monoclinic ordered Si0.5Ge0.5 [P2_1, no. 4], -3% uniaxial deformation along [100] by DFT (r2SCAN) => strain energy 10.76 meV per atom, longitudinal stress in uniaxial tension (+) or compression (−) -5.935 GPa
tetragonal ordered W0.5Mo0.5Si2 [P4/nmm, no. 129] by hybrid DFT (HSE06) => ΔHf -0.46 eV atom⁻¹
orthorhombic Cs2TeS2 [Cmc2_1, no. 36] by DFT (r2SCAN) => relative permittivity εr (electronic contribution, averaged over directions) 4.372, directionally averaged long-wavelength refractive index 2.091
cubic GaGd3O [Pm-3m, no. 221], uniaxial [001] strain of -3.6%, laterally clamped by DFT (r2SCAN) (remark: not the ground state; without LO-TO splitting) => highest phonon wavenumber at q = 0 (without LO–TO splitting) 449 cm-1
tetragonal In2Au4YLa5 [I4mm, no. 107] by hybrid DFT (HSE06) (remark: doubtful: the average over energy may be far from the value at the Fermi level itself, and can even change the other way) => density of states within about 0.4 eV of the Fermi energy 0.652 states/eV per atom
monoclinic ordered SnSe0.25S0.75 [Cm, no. 8] by LAK (remark: doubtful: it includes the strain energy of another functional's geometry) => ΔHf -0.42 eV atom⁻¹
rhombohedral Al3Ga2In2As7 [R3m, no. 160] by DFT (r2SCAN) => harmonic average of the effective mass of holes over crystal directions 0.179 m_e
rhombohedral GaZnAsS [R3m, no. 160] by mTASK => calculated band gap 2.46 eV